With r²SCAN+rVV10, we obtain for O-deficient, Nd-doped monoclinic HfO2 (P21/c), 6.25% of cation sites holding Nd and 1.56% of O sites empty for charge neutrality (in-plane lattice fixed to the polar phase's (111) plane at +2% biaxial strain, most stable orientation of this phase, one Hf30Nd2O63 special quasirandom structure) a mean Nd bond length of 2.326 Å.